## Bi1 H2 Li1 O4 (space group C2/c)
r²SCAN+D4 results
bulk modulus: 52 GPa

## Li5 Nb8 O16 (space group P-3m1)
DFT (PBEsol) results
bulk modulus: 101 GPa

## Mn1 Ni37 O38 (space group R-3)
r²SCAN+U results
bulk modulus: 211 GPa

## Ir1 Nd2 (space group Pnnm)
r2SCAN meta-GGA results
bulk modulus: 71 GPa